Computed values

Within HSE06 on r²SCAN geometries, a Ga atom (bonded to 4 O at 1.82 to 1.87 Å) in amorphous-phase InGaZnO4 (quenched, defect-free, sample ID 8) (remark: such values missed their lab check; a learned potential made the glass) is found to have a quadrupole coupling C_Q of ⁷¹Ga of 13.7 MHz.